1. cubic TiC, +2% uniaxial strain along [111]: WC density of states within about 0.2 eV of the Fermi level 0.153 states/eV per atom, mean Fermi velocity 5.435 10⁵ m/s, energy relative to the unstrained cell 4.626 meV/atom, uniaxial stress, positive in tension 8.409 GPa
2. Sr4As in #221, on the lattice of Ba4As: DFT (PBEsol) (remark: doubtful: the average over energy may be far from the value at the Fermi level itself, and can even change the other way) density of states within about 0.2 eV of the Fermi level 1.299 states/eV per atom